Computed values

We ran MACE-MPA-0 (machine-learned potential) on Pb6STeSe4 (Cm) and found that its formation energy from the elements is -0.54 eV/atom.